OFR2 predicts that neutral antisite tellurium on the tungsten sublattice (TeW) in Ti2WMoTe8 (P-6m2) (48-atom cell, chemical potentials of the pure elements) (remark: doubtful: it includes the strain energy of another functional's geometry) has a formation energy of 2.48 eV.
PBEsol gives neutral V$_{Mg}$ in AgMgCsSe$_{2}$ (No. 12) (30-atom cell, from the pure elements) a formation energy of 3.55 eV.
OFR2 gives Ni$_{7}$Co (No. 225) a density of states within about 0.4 eV of the Fermi level of 1.311 states/eV per atom, a spin polarisation near the Fermi level of -72.83 % and a largest spin moment on one atom of 1.750 μB.
PBEsol predicts that a (001)-oriented surface of alpha-silver vanadium trioxide (7.9 Å film) has a surface energy of 0.40 J/m2.
PBEsol+DMFT gives MnTiO$_{4}$ (No. 119) a largest lasting moment of a d shell in the paramagnet of 2.933 μB and a largest instantaneous moment of a d shell of 3.139 μB.
EV93 predicts that SnO (Pca21) has an electron effective mass of 0.52 m_e.
r2SCAN gives Ni2AlP (P21/c) a volume of 12.2 Å³/atom.
PBEsol predicts that the (110) surface of Mo4Rh5Zn (P4/mmm) (3.9 Å film) has a density of states within about 0.2 eV of the Fermi level of 0.999 states/eV per atom.
PBEsol predicts that HgZnSr$_{2}$O$_{4}$ (No. 10) has an energy of mixing from SrZnO2 and SrHgO2 in the R-3m structure of 8.839 meV/atom.
PET-MAD-S 1.6 (machine-learned potential) predicts that a neutral In-on-Sr antisite in Sr2Mg5In3 (P-4m2) (30-atom cell, from the pure elements) has a formation energy of 1.49 eV.
GAM predicts that Cu3AgGa2Al2Te8 (C2) (remark: doubtful: it includes the strain energy of another functional's geometry) has an energy of mixing from Cu2GaAlTe4 and Ag2GaAlTe4 in the I-42m structure of 3.579 meV/atom.
HSE06 predicts that a (110)-oriented surface of Sn$_{2}$OFBr (No. 67) (7.7 Å film) has an electron affinity of 2.98 eV.
HSE06 gives a (10-10)-oriented surface of Ni$_{2}$ScSb (No. 194) (10.9 Å film) (remark: doubtful: it includes the strain energy of another functional's geometry) a surface energy of 1.81 J/m2.
SevenNet-l3i5 (machine-learned potential) predicts that the (100) surface of AgInGeO4 (I-4) (10.8 Å film) has a surface energy of 0.65 J/m2.
r2SCAN+SOC predicts that a neutral calcium-on-tantalum antisite in TaCaNO2 (I4/mcm, tetragonal) (40-atom cell, chemical potentials of the pure elements) has a formation energy of 6.99 eV.
r2SCAN predicts that the (110) surface of Sr2Au2Bi (Cmmm) (4.5 Å film) has a surface energy of 0.78 J/m2.
HSEsol+SOC gives Cd$_{2}$Zn$_{4}$Ba$_{5}$ (No. 38) (remark: doubtful: it includes the strain energy of another functional's geometry) an energy of mixing from Ba5Zn6 and Ba5Cd6 in the P-6m2 structure of -6.446 meV/atom.
SCAN gives AlGeP (No. 156) a hole mass (harmonic mean over directions) of 0.174 m_e.
HSE06 predicts that CdZnGe$_{2}$P$_{2}$As$_{2}$ (No. 5) has an energy of mixing from CdGePAs and ZnGePAs in the C2 structure of 9.746 meV/atom.
In experiments on undoped SiC (21R, R3m), the band gap is 2.85 eV (indirect, exciton energy gap (exciton binding energy not added), low temperature, optical absorption and luminescence). HSE06 predicts that Se$_{Si}$ (site 1 of 7) in 21R-carborundum (3.57% Se) (remark: doubtful) has a calculated widest gap near the Fermi level of 1.235 eV.
HSE06 gives Ni$_{Co}$ (6-fold site) in Co$_{4}$LaB (No. 191) (4.17% Ni) (remark: doubtful: the cells may be in different spin or electronic states, so their differences needn't come from the stated change) a density of states within about 0.4 eV of the Fermi level of 0.373 states/eV per atom, a spin polarisation near the Fermi level of -19.52 %, a net spin moment of the cell of 33.33 μB and a largest spin moment on one atom of 2.232 μB.
PBEsol gives the (010) surface of Ca2PtAu (Amm2) (3.9 Å film) a surface energy of 0.87 J/m2.
PBEsol predicts that neutral N$_{i}$ in Au$_{2}$Ca (No. 74) (24-atom cell) has a largest shift of a host atom of 0.900 Å.
r2SCAN gives sodium hydroselenide (NaHSe) (No. 40) a lattice constant a of 7.549 Å, a lattice constant b of 6.464 Å and a lattice constant c of 6.181 Å.